Computed values

* amorphous InGaZnO4, Zn atom (bonded to 4 O; 2.42 Å from the defect) at interstitial H (charge +1; as a hydroxyl; nearest metals Zn at 2.4 Å, Ga at 2.5 Å, In at 2.8 Å, In at 2.9 Å and Zn at 2.9 Å): LAK on r2SCAN geometries (remark: such values missed their lab check; a learned potential made the glass; includes a lasting rearrangement of the glass) C_Q (e²qQ/h) of ⁶⁷Zn 19.1 MHz
* amorphous ternary oxide containing indium and zinc in a mole ratio of 1 to 3, Zn atom (bonded to 5 O; 2.70 Å from the defect) at interstitial H (charge +1; as a hydroxyl; nearest metals Zn at 2.5 Å, Zn at 2.5 Å, Zn at 2.6 Å, Zn at 2.6 Å and Zn at 2.6 Å): DFT-r2SCAN (remark: such values missed their lab check; a learned potential made the glass; includes a lasting rearrangement of the glass) C_Q (e²qQ/h) of ⁶⁷Zn -16.4 MHz, electric-field-gradient (EFG) asymmetry η 0.41
* amorphous In-Ga-Zn oxide (In:Ga:Zn = 3:1:2), Zn atom (bonded to 4 O; 3.22 Å from the defect) at an O vacancy holding one H (charge +1; as H on metal; the missing O was bonded to 3 In and 1 Ga; nearest metals In at 2.0 Å, In at 2.2 Å, In at 2.3 Å, Ga at 2.8 Å and Zn at 3.2 Å): LAK on r2SCAN geometries (remark: such values missed their lab check; a learned potential made the glass) C_Q (e²qQ/h) of ⁶⁷Zn 13.0 MHz
* a-InGaZnO (In:Ga:Zn = 1:3:2), Zn atom (bonded to 5 O; 3.26 Å from the defect) at an O vacancy holding one H (charge -1; as H on metal; the missing O was bonded to 1 In, 1 Ga and 1 Zn; nearest metals Zn at 1.5 Å, Ga at 1.6 Å, In at 2.4 Å, Ga at 3.1 Å and Zn at 3.3 Å): HSE06 on r2SCAN geometries (remark: such values missed their lab check; a learned potential made the glass; the structure isn't a minimum in HSE06; metals trap two of the electrons, and in HSE06 such forms are almost never as stable as charge +1) C_Q (e²qQ/h) of ⁶⁷Zn 18.5 MHz
* a-InGaZnO (In:Ga:Zn = 4:2:3), Zn atom (bonded to 5 O; 3.62 Å from the defect) at an O vacancy holding two H (charge 0; as two H on metals; the missing O was bonded to 2 In and 2 Ga; nearest metals Ga at 1.7 Å, Ga at 2.2 Å, In at 2.4 Å, In at 2.4 Å and Zn at 3.6 Å): HSE06 on r2SCAN geometries (remark: such values missed their lab check; a learned potential made the glass) C_Q (e²qQ/h) of ⁶⁷Zn 8.8 MHz
* a-InGaZnO (In:Ga:Zn = 2:1:3), Zn atom (bonded to 4 O; 2.44 Å from the defect) at an O vacancy holding one H (charge +1; as H on metal; the missing O was bonded to 2 In and 2 Zn; nearest metals In at 1.9 Å, Zn at 1.9 Å, In at 2.4 Å, Zn at 2.4 Å and Zn at 3.7 Å): HSE06 on r2SCAN geometries (remark: such values missed their lab check; a learned potential made the glass) C_Q (e²qQ/h) of ⁶⁷Zn 19.7 MHz
* a-InGaZnO (In:Ga:Zn = 1:3:6), Zn atom (bonded to 4 O; 2.65 Å from the defect) at interstitial H (charge -1; as a hydroxyl; nearest metals Ga at 2.4 Å, Zn at 2.6 Å, In at 2.7 Å, In at 2.7 Å and Zn at 3.0 Å): LAK on r2SCAN geometries (remark: such values missed their lab check; a learned potential made the glass; metals trap two of the electrons, and in HSE06 such forms are almost never as stable as charge +1) C_Q (e²qQ/h) of ⁶⁷Zn -13.5 MHz
* a-InGaZnO (In:Ga:Zn = 2:1:1), Zn atom (bonded to 4 O; 3.92 Å from the defect) at interstitial H (charge -1; as H on metal; nearest metals Ga at 1.6 Å, In at 2.1 Å, Ga at 2.9 Å, Ga at 3.3 Å and Ga at 3.7 Å): HSE06 on r2SCAN geometries (remark: such values missed their lab check; a learned potential made the glass; usually not the lowest form at this charge; includes a lasting rearrangement of the glass) C_Q (e²qQ/h) of ⁶⁷Zn 20.6 MHz
* a-InGaZnO (In:Ga:Zn = 1:1:4), Zn atom (with a share of the trapped electrons; neighbours O at 1.92, 1.96 and 1.98 Å; nearest metal Ga at 2.41 Å; 2.19 Å from the defect) at interstitial H (charge -1; as a hydroxyl; nearest metals Zn at 2.2 Å, Zn at 2.4 Å, Zn at 2.4 Å, Ga at 2.6 Å and In at 2.9 Å): HSE06 on r2SCAN geometries (remark: such values missed their lab check; a learned potential made the glass; it may ionize in a larger cell; metals trap two of the electrons, and in HSE06 such forms are almost never as stable as charge +1) C_Q (e²qQ/h) of ⁶⁷Zn 15.1 MHz, electric-field-gradient (EFG) asymmetry η 0.66
* amorphous ternary oxide containing indium and zinc in a mole ratio of 1 to 5, Zn atom (bonded to 4 O at 1.95 to 2.07 Å), defect-free quenched configuration #1: HSE06 on r2SCAN geometries (remark: such values missed their lab check; a learned potential made the glass) C_Q (e²qQ/h) of ⁶⁷Zn 25.8 MHz
* a-InGaZnO (In:Ga:Zn = 5:1:3), Zn atom (bonded to 4 O at 1.95 to 2.05 Å), defect-free quenched configuration #1: LAK on r2SCAN geometries (remark: such values missed their lab check; a learned potential made the glass) C_Q (e²qQ/h) of ⁶⁷Zn 17.6 MHz
* amorphous ternary oxide containing gallium and zinc in a mole ratio of 1 to 5, Zn atom (bonded to 4 O; 2.44 Å from the defect) at interstitial H (charge +1; as a hydroxyl; nearest metals Zn at 2.4 Å, Zn at 2.5 Å, Zn at 2.5 Å, Zn at 2.6 Å and Zn at 2.6 Å): HSE06 on r2SCAN geometries (remark: such values missed their lab check; a learned potential made the glass) C_Q (e²qQ/h) of ⁶⁷Zn -19.2 MHz
* amorphous ternary oxide containing gallium and zinc in a mole ratio of 1 to 2, Zn atom (bonded to 4 O; 3.69 Å from the defect) at interstitial H (charge +1; as a hydroxyl; nearest metals Zn at 2.3 Å, Ga at 2.4 Å, Ga at 2.8 Å, Zn at 3.0 Å and Zn at 3.1 Å): HSE06 on r2SCAN geometries (remark: such values missed their lab check; a learned potential made the glass; includes a lasting rearrangement of the glass) C_Q (e²qQ/h) of ⁶⁷Zn -17.4 MHz
* a-InGaZnO (In:Ga:Zn = 3:1:1), Zn atom (bonded to 4 O at 1.91 to 2.31 Å), defect-free quenched configuration #3: r2SCAN with semicore states (remark: such values missed their lab check; a learned potential made the glass) C_Q (e²qQ/h) of ⁶⁷Zn 41.3 MHz
* amorphous In-Ga-Zn oxide (In:Ga:Zn = 2:1:2), Zn atom (bonded to 4 O; 3.49 Å from the defect) at an O vacancy (charge +2; the missing O was bonded to 1 Ga and 3 Zn; nearest metals Ga at 2.1 Å, Zn at 2.2 Å, Zn at 2.3 Å, Zn at 2.7 Å and Zn at 3.2 Å): DFT-r2SCAN (remark: such values missed their lab check; a learned potential made the glass; includes a lasting rearrangement of the glass) C_Q (e²qQ/h) of ⁶⁷Zn -17.4 MHz, electric-field-gradient (EFG) asymmetry η 0.72
* a-InGaZnO (In:Ga:Zn = 1:1:2), Zn atom (bonded to 5 O; 3.59 Å from the defect) at an O vacancy (charge +2; the missing O was bonded to 2 In and 2 Zn; nearest metals Zn at 2.0 Å, In at 2.4 Å, In at 2.4 Å, Zn at 3.0 Å and Ga at 3.4 Å): LAK on r2SCAN geometries (remark: such values missed their lab check; a learned potential made the glass; includes a lasting rearrangement of the glass) C_Q (e²qQ/h) of ⁶⁷Zn 26.5 MHz
* amorphous Ga-Zn oxide (Ga:Zn = 1:1), Zn atom (bonded to 4 O at 1.90 to 2.07 Å), defect-free, quenched sample 1: LAK on r2SCAN geometries (remark: such values missed their lab check; a learned potential made the glass) C_Q (e²qQ/h) of ⁶⁷Zn -25.2 MHz
* amorphous ternary oxide containing indium and zinc in a mole ratio of 1 to 2, Zn atom (bonded to 4 O at 1.88 to 2.05 Å), defect-free quenched configuration #2: DFT-r2SCAN (remark: such values missed their lab check; a learned potential made the glass) C_Q (e²qQ/h) of ⁶⁷Zn -26.3 MHz, electric-field-gradient (EFG) asymmetry η 0.56